Pd3Au2In2 in C2/m was studied in r²SCAN, where its plasma energy equals 6.71 eV, its RMS Fermi velocity equals 9.09 ×10⁵ m/s, its ρ0 × λ equals 10.2 ×10⁻¹⁶ Ω m², its minimum plasma frequency equals 6.07 eV, its largest principal value of ωp equals 7.16 eV and its ρ0λ along the best axis equals 9.01 ×10⁻¹⁶ Ω m².
Within r²SCAN, Ca6In2O in Fm-3m is found to have a plasma energy of 2.81 eV, an RMS Fermi velocity of 4.14 ×10⁵ m/s, a ρ0 × λ of 29.3 ×10⁻¹⁶ Ω m² and a spin polarization of the current of -60 %.
Rh2Zn in Cm was studied in r²SCAN, where its plasma energy equals 4.58 eV, its RMS Fermi velocity equals 3.55 ×10⁵ m/s, its ρ0 × λ equals 9.75 ×10⁻¹⁶ Ω m², its minimum plasma frequency equals 3.05 eV, its largest principal value of ωp equals 5.97 eV and its ρ0λ along the best axis equals 6.29 ×10⁻¹⁶ Ω m².
Within r²SCAN, Sc2Ge in P4/nmm is found to have a plasma energy of 2.15 eV, an RMS Fermi velocity of 2.60 ×10⁵ m/s, a ρ0 × λ of 30.0 ×10⁻¹⁶ Ω m², a minimum plasma frequency of 1.97 eV, a largest principal value of ωp of 2.24 eV and a ρ0λ along the best axis of 27.3 ×10⁻¹⁶ Ω m².
Within r²SCAN, SrMgGe3 in Cmcm is found to have a plasma energy of 4.13 eV, an RMS Fermi velocity of 7.35 ×10⁵ m/s, a ρ0 × λ of 21.9 ×10⁻¹⁶ Ω m², a minimum plasma frequency of 3.30 eV, a largest principal value of ωp of 4.68 eV and a ρ0λ along the best axis of 16.6 ×10⁻¹⁶ Ω m².
Within r²SCAN, YSc2Ag4Si4 in Immm is found to have a plasma energy of 2.87 eV, an RMS Fermi velocity of 4.90 ×10⁵ m/s, a ρ0 × λ of 32.2 ×10⁻¹⁶ Ω m², a minimum plasma frequency of 1.99 eV, a largest principal value of ωp of 3.53 eV and a ρ0λ along the best axis of 24.2 ×10⁻¹⁶ Ω m².
ordered ScHf0.25Zr0.75 in C2/m was studied in r²SCAN, where its plasma energy equals 3.31 eV, its RMS Fermi velocity equals 2.52 ×10⁵ m/s, its ρ0 × λ equals 12.1 ×10⁻¹⁶ Ω m², its minimum plasma frequency equals 2.99 eV, its largest principal value of ωp equals 3.55 eV and its ρ0λ along the best axis equals 10.9 ×10⁻¹⁶ Ω m².
MgRh6Ge3P in P-6m2 was studied in r²SCAN, where its plasma energy equals 3.35 eV, its RMS Fermi velocity equals 4.12 ×10⁵ m/s, its ρ0 × λ equals 19.1 ×10⁻¹⁶ Ω m², its minimum plasma frequency equals 3.09 eV, its largest principal value of ωp equals 3.48 eV and its ρ0λ along the best axis equals 18.2 ×10⁻¹⁶ Ω m².
Within r2SCAN+rVV10, Pb4HgSe5 in I4/mmm is found to have a plasma energy of 0.73 eV, an RMS Fermi velocity of 3.94 ×10⁵ m/s, a ρ0 × λ of 396 ×10⁻¹⁶ Ω m², a minimum plasma frequency of 0.64 eV, a largest principal value of ωp of 0.88 eV and a ρ0λ along the best axis of 326 ×10⁻¹⁶ Ω m².
Within r²SCAN, SrCu3Ga2 in Cmcm is found to have a plasma energy of 3.84 eV, an RMS Fermi velocity of 4.81 ×10⁵ m/s, a ρ0 × λ of 18.0 ×10⁻¹⁶ Ω m², a minimum plasma frequency of 3.46 eV, a largest principal value of ωp of 4.38 eV and a ρ0λ along the best axis of 14.9 ×10⁻¹⁶ Ω m².
HfNb2Si in Cmcm was studied in r²SCAN, where its plasma energy equals 3.12 eV, its RMS Fermi velocity equals 2.96 ×10⁵ m/s, its ρ0 × λ equals 17.0 ×10⁻¹⁶ Ω m², its minimum plasma frequency equals 2.63 eV, its largest principal value of ωp equals 3.44 eV and its ρ0λ along the best axis equals 14.7 ×10⁻¹⁶ Ω m².
Sr6PdAu3 in P2_1/m was studied in r²SCAN, where its plasma energy equals 2.15 eV, its RMS Fermi velocity equals 3.03 ×10⁵ m/s, its ρ0 × λ equals 35.0 ×10⁻¹⁶ Ω m², its minimum plasma frequency equals 2.07 eV, its largest principal value of ωp equals 2.27 eV and its ρ0λ along the best axis equals 32.1 ×10⁻¹⁶ Ω m².
Within r²SCAN, Sc4SnBiO in Cmcm is found to have a plasma energy of 2.40 eV, an RMS Fermi velocity of 2.89 ×10⁵ m/s, a ρ0 × λ of 25.9 ×10⁻¹⁶ Ω m², a minimum plasma frequency of 1.89 eV, a largest principal value of ωp of 2.67 eV and a ρ0λ along the best axis of 20.7 ×10⁻¹⁶ Ω m².
TlFeOsO6 in P312 was studied in r2SCAN+U, where its plasma energy equals 1.65 eV, its RMS Fermi velocity equals 2.00 ×10⁵ m/s, its ρ0 × λ equals 42.5 ×10⁻¹⁶ Ω m², its minimum plasma frequency equals 1.52 eV, its largest principal value of ωp equals 1.87 eV and its ρ0λ along the best axis equals 34.9 ×10⁻¹⁶ Ω m².
Within r²SCAN, SrEuTl2 in P4/mmm is found to have a plasma energy of 4.28 eV, an RMS Fermi velocity of 6.48 ×10⁵ m/s, a ρ0 × λ of 18.7 ×10⁻¹⁶ Ω m², a minimum plasma frequency of 3.87 eV, a largest principal value of ωp of 4.47 eV and a ρ0λ along the best axis of 17.0 ×10⁻¹⁶ Ω m².
MnCo2Zn in P4/mmm was studied in r²SCAN, where its plasma energy equals 3.33 eV, its RMS Fermi velocity equals 2.04 ×10⁵ m/s, its ρ0 × λ equals 11.2 ×10⁻¹⁶ Ω m², its minimum plasma frequency equals 1.85 eV, its largest principal value of ωp equals 3.87 eV and its ρ0λ along the best axis equals 8.10 ×10⁻¹⁶ Ω m².
Within r2SCAN+rVV10, Sn2BiAs in R-3m is found to have a plasma energy of 8.52 eV, an RMS Fermi velocity of 12.7 ×10⁵ m/s, a ρ0 × λ of 9.26 ×10⁻¹⁶ Ω m², a minimum plasma frequency of 8.26 eV, a largest principal value of ωp of 8.64 eV and a ρ0λ along the best axis of 8.81 ×10⁻¹⁶ Ω m².
Within r²SCAN, ScNb3Ru4 in Pmmm is found to have a plasma energy of 4.39 eV, an RMS Fermi velocity of 3.71 ×10⁵ m/s, a ρ0 × λ of 11.0 ×10⁻¹⁶ Ω m², a minimum plasma frequency of 3.23 eV, a largest principal value of ωp of 5.05 eV and a ρ0λ along the best axis of 8.26 ×10⁻¹⁶ Ω m².
Sr2Ir3PtSi4 in P-4m2 was studied in r²SCAN, where its plasma energy equals 3.83 eV, its RMS Fermi velocity equals 4.33 ×10⁵ m/s, its ρ0 × λ equals 16.4 ×10⁻¹⁶ Ω m², its minimum plasma frequency equals 2.11 eV, its largest principal value of ωp equals 4.45 eV and its ρ0λ along the best axis equals 12.6 ×10⁻¹⁶ Ω m².
Within r²SCAN, BaNiSn2Ge in I4mm is found to have a plasma energy of 3.87 eV, an RMS Fermi velocity of 6.23 ×10⁵ m/s, a ρ0 × λ of 21.7 ×10⁻¹⁶ Ω m², a minimum plasma frequency of 3.50 eV, a largest principal value of ωp of 4.04 eV and a ρ0λ along the best axis of 20.4 ×10⁻¹⁶ Ω m².
Within r²SCAN, Ta3GaSi in Cmmm is found to have a plasma energy of 3.12 eV, an RMS Fermi velocity of 4.46 ×10⁵ m/s, a ρ0 × λ of 24.5 ×10⁻¹⁶ Ω m², a minimum plasma frequency of 2.88 eV, a largest principal value of ωp of 3.25 eV and a ρ0λ along the best axis of 24.0 ×10⁻¹⁶ Ω m².
Ba2RuCuN in P4/mmm was studied in r2SCAN+rVV10, where its plasma energy equals 4.08 eV, its RMS Fermi velocity equals 6.11 ×10⁵ m/s, its ρ0 × λ equals 19.1 ×10⁻¹⁶ Ω m², its minimum plasma frequency equals 2.46 eV, its largest principal value of ωp equals 6.14 eV and its ρ0λ along the best axis equals 9.16 ×10⁻¹⁶ Ω m².
Within r²SCAN, HgCrIrO6 in C2 is found to have a plasma energy of 0.59 eV, an RMS Fermi velocity of 1.19 ×10⁵ m/s, a ρ0 × λ of 180 ×10⁻¹⁶ Ω m², a minimum plasma frequency of 0.44 eV, a largest principal value of ωp of 0.80 eV and a ρ0λ along the best axis of 112 ×10⁻¹⁶ Ω m².
Within r²SCAN, BaPt4Ga4 in P4_2/nmc is found to have a plasma energy of 3.89 eV, an RMS Fermi velocity of 5.64 ×10⁵ m/s, a ρ0 × λ of 20.1 ×10⁻¹⁶ Ω m², a minimum plasma frequency of 3.52 eV, a largest principal value of ωp of 4.07 eV and a ρ0λ along the best axis of 18.6 ×10⁻¹⁶ Ω m².
Within r²SCAN, CaPd5Bi2 in Immm is found to have a plasma energy of 3.75 eV, an RMS Fermi velocity of 4.83 ×10⁵ m/s, a ρ0 × λ of 18.6 ×10⁻¹⁶ Ω m², a minimum plasma frequency of 3.05 eV, a largest principal value of ωp of 4.24 eV and a ρ0λ along the best axis of 15.4 ×10⁻¹⁶ Ω m².
Within r2SCAN+rVV10, Ta2PdTe5 in Cmcm is found to have a plasma energy of 0.86 eV, an RMS Fermi velocity of 2.57 ×10⁵ m/s, a ρ0 × λ of 192 ×10⁻¹⁶ Ω m², a minimum plasma frequency of 0.51 eV, a largest principal value of ωp of 1.29 eV and a ρ0λ along the best axis of 97.0 ×10⁻¹⁶ Ω m².
Sr2Rh2Sn in C2/c was studied in r²SCAN, where its plasma energy equals 2.46 eV, its RMS Fermi velocity equals 3.48 ×10⁵ m/s, its ρ0 × λ equals 30.7 ×10⁻¹⁶ Ω m², its minimum plasma frequency equals 1.70 eV, its largest principal value of ωp equals 3.36 eV and its ρ0λ along the best axis equals 16.8 ×10⁻¹⁶ Ω m².
Within r²SCAN, GdPdPtIn in P63mc is found to have a plasma energy of 4.82 eV, an RMS Fermi velocity of 5.93 ×10⁵ m/s, a ρ0 × λ of 13.4 ×10⁻¹⁶ Ω m², a minimum plasma frequency of 4.21 eV, a largest principal value of ωp of 5.09 eV and a ρ0λ along the best axis of 12.0 ×10⁻¹⁶ Ω m².
CaPdAl in Imma was studied in r²SCAN, where its plasma energy equals 5.02 eV, its RMS Fermi velocity equals 6.78 ×10⁵ m/s, its ρ0 × λ equals 14.0 ×10⁻¹⁶ Ω m², its minimum plasma frequency equals 4.08 eV, its largest principal value of ωp equals 5.51 eV and its ρ0λ along the best axis equals 11.8 ×10⁻¹⁶ Ω m².
Ca4Mg3 in P6/mmm was studied in r²SCAN, where its plasma energy equals 4.64 eV, its RMS Fermi velocity equals 5.65 ×10⁵ m/s, its ρ0 × λ equals 13.7 ×10⁻¹⁶ Ω m², its minimum plasma frequency equals 4.52 eV, its largest principal value of ωp equals 4.70 eV and its ρ0λ along the best axis equals 13.3 ×10⁻¹⁶ Ω m².
La2Ir3Al in R-3m was studied in r²SCAN, where its plasma energy equals 3.63 eV, its RMS Fermi velocity equals 5.34 ×10⁵ m/s, its ρ0 × λ equals 21.2 ×10⁻¹⁶ Ω m², its minimum plasma frequency equals 3.62 eV, its largest principal value of ωp equals 3.64 eV and its ρ0λ along the best axis equals 21.0 ×10⁻¹⁶ Ω m².
Within r²SCAN, TiCuGe in Pnma is found to have a plasma energy of 2.52 eV, an RMS Fermi velocity of 2.44 ×10⁵ m/s, a ρ0 × λ of 19.7 ×10⁻¹⁶ Ω m², a minimum plasma frequency of 2.17 eV, a largest principal value of ωp of 3.00 eV and a ρ0λ along the best axis of 13.8 ×10⁻¹⁶ Ω m².